DFT results

Crystal  Symmetry  Theory  Result
CsNi2S2  I4/mmm  PBE  calculated band gap Eg 0.00 eV
lithium antimonate  R-3  r2SCAN  volumetric mass density 5.18 g cm⁻³; formation energy ΔEcp relative to the most competing phases 30 meV/atom; E_coh 4.35 eV atom⁻¹
NbNF  Fddd  the learned potential PET-MAD, at its own relaxed structure and not DFT's  volume after relaxation with a machine learning potential 11.46 Å3/atom; formation energy from a machine learning potential at its own optimized geometries -1.935 eV atom⁻¹; ΔE_MLIP vs. competing phases (all phases MLIP-relaxed) 146 meV/atom
silver sulfide bromide  R-3c  r2SCAN  net magnetic moment μ 0.00 μB per atom